Calculated properties

Co₂PtNiSi₄ (space group #6), (001) biaxial strain, ε = -3%; DFT-r2SCAN; calculated band gap Eg: 0.00 eV
Pd₆Ge₂Si (space group #189); PET-MAD-S 1.6 (machine-learned potential); volume: 14.7 Å^3/atom
Mn3Co3Sn2 (space group Amm2), -2% biaxial strain in the (001) plane; DFT-PBE; calculated band gap Eg: 0.00 eV
AlBNP (space group #187), 2 GPa; PBE+D3(BJ); unit cell dimension a: 3.150 Å; c-axis lattice parameter: 6.504 Å; density: 2.458 g/cm³; average distance from each atom to its closest neighbor: 1.819 Å; shortest bond length from Al to its first coordination sphere: 1.819 Å; maximum first-shell Al–neighbour separation r_max: 1.819 Å
MgAl₂HfO₆ (space group #51), ordered, space group Pmma, 67% unlike pairs; DFT-PBEsol; mh* (harmonic average over directions): 1.186 m_0
In₂CO (space group #123); MACE-MPA-0 (machine-learned potential); isotropic shear modulus μ (Hill approximation): 55.44 GPa; modulus of elasticity (Hill average): 146.2 GPa; C11: 184.1 GPa; C12: 89.37 GPa; C13: 104.3 GPa; C33: 264.4 GPa
MnSe (space group #194), (112̄0) biaxial strain, ε = +3.6%; rSCAN (remark: not the ground state); density of states within about 0.2 eV of the Fermi energy: 0.496 states/eV per atom; Fermi velocity averaged over the Fermi surface: 3.785 10⁵ m/s; electron spin polarization in an energy window around EF: 23.84 %; maximum site-projected spin moment: 4.293 Bohr magnetons
low-cristobalite AlPO₄; MACE-MPA-0 (machine-learned potential); E − E(I4̄): 1.40 meV per atom
CaMg14Zr (space group P-6m2); DFT (LDA); enthalpy of formation: 0.03 eV atom⁻¹
WMoSe4, sheet, +3.6% uniaxial strain in its plane, at right angles to a shortest lattice vector, other dimensions held; LAK; CBM depth below vacuum: 3.86 eV
ZrTi₃Nb₂N₆ (space group #123), uniaxial [100] strain of +3%; DFT-PBEsol; density of states within about 0.4 eV of the Fermi energy: 0.443 states/eV per atom; E_strained − E_unstrained: 10.82 meV per atom; uniaxial stress (tension positive): 11.43 GPa
BaSrTi₂O₆ (space group #160), +2% biaxial strain parallel to (0001), zero out-of-plane strain; PBE+U; mh* (harmonic average over directions): 1.273 m_0
BaZrS₃ (space group #194); MACE-MPA-0 (machine-learned potential) (remark: without LO-TO splitting); maximum zone-center phonon frequency (no LO-TO splitting): 348 cm^-1
GaInBi2 (space group P3m1); PET-MAD-S 1.6 (machine-learned potential); isotropic shear modulus μ (Hill approximation): 17.81 GPa; modulus of elasticity (Hill average): 46.07 GPa; C11: 63.48 GPa; C12: 27.63 GPa; C13: 19.47 GPa; C33: 74.82 GPa
Zn₄ZrP₂Sb₂ (space group #123), same cell size and shape as Zn₄ZrP₂As₂; DFT (LDA); density of states within about 0.2 eV of the Fermi energy: 0.226 states/eV per atom
InGaAs2 (space group P3m1); DFT-PBE; enthalpy of formation: -0.26 eV atom⁻¹